Computed values

1. As-terminated ErAs(001)/GaAs(001) contact with C dopant on the interfacial As site, incorporated dose: 1.56x10^14 at/cm2: DFT (r2SCAN) (remark: an idealized interface; this method failed its lab check on Si and Ge) segregation energy (from the interior of GaAs) -0.26 eV, segregation energy (from the interior of ErAs) -1.04 eV, partition energy (inside ErAs less inside GaAs) 0.79 eV
2. Fm-3m Fe3Si(111) on Fm-3m SrPo(100): r²SCAN+rVV10 with HSE06 band edges (remark: this method failed a lab check: a barrier's change between two metals on one substrate) electron barrier 0.27 eV, hole barrier 1.23 eV
3. film of Be on InAlAs₂(001): r²SCAN with HSE06 band edges (remark: this method failed a lab check: a barrier's change between two contacts on one III–V crystal; this method failed a lab check: a barrier's change between two nitrides or other such compounds on Si or Ge) electron barrier 0.38 eV, hole barrier 0.98 eV
4. ScZn on GaAs(110): r²SCAN with HSE06 band edges (remark: this method failed its lab check) electron barrier 0.37 eV, hole barrier 0.85 eV
5. Pb(100)/PtS₂ monolayer contact: r²SCAN+rVV10 unrelaxed work of separation 0.474 J/m², spacing 2.883 Å, work function of the contact 3.949 eV, change of vacuum level on adding the sheet 1.036 eV
6. I-42d CdSnAs2(101) on F-43m GaN(110): r²SCAN+rVV10 with HSE06 band edges valence offset (film less substrate) 1.39 eV, conduction offset (film less substrate) -1.42 eV
7. film of ErGa₃ on AlN(0001): r²SCAN with HSE06 band edges (remark: this method failed its lab check; 4f levels left out) electron barrier 1.94 eV, hole barrier 3.66 eV
8. monolayer ZrSe2 on CoSi2(111): r²SCAN+rVV10 with HSE06 band edges (remark: this method failed a lab check: a barrier's change between two contacts, against spectra) electron barrier 0.304 eV, hole barrier 0.739 eV
9. Sn(100)/Li₂O(111): r²SCAN+rVV10 with HSE06 band edges (remark: this method failed a lab check: a barrier's change between two metals on one substrate) electron barrier 4.50 eV, hole barrier 2.17 eV
10. MoB on BeTe(001): DFT (r2SCAN) interface energy 2.09 J/m²
11. InAs(100)/BaO₂(001) interface: r²SCAN+rVV10 with HSE06 band edges valence offset (film less substrate) 1.97 eV, conduction offset (film less substrate) -1.59 eV
12. crystalline MoZrC₂ on an amorphous Al₂O₃ substrate, interfacial oxygen 7 nm⁻²: DFT (r2SCAN) (remark: a learned potential made the glass) work function of the parted electrode 4.881 eV
13. Ag(111) deposited on MgGa₂O₄(001): r²SCAN+rVV10 spacing 2.63 Å
14. film of CoGa on AlGaN₂(0001): r²SCAN with HSE06 band edges (remark: this method failed its lab check) electron barrier 2.11 eV, hole barrier 2.08 eV
15. P42/mnm CoF2(100) on Pbcn AlTaO4(010): r²SCAN+rVV10 with HSE06 band edges valence offset (film less substrate) 0.20 eV, conduction offset (film less substrate) 0.18 eV
16. film of CsPbCl₃(100) on ZnTe(110): r²SCAN+rVV10 work of separation 0.31 J/m², shortest distance across 2.34 Å, interface dipole -0.87 eV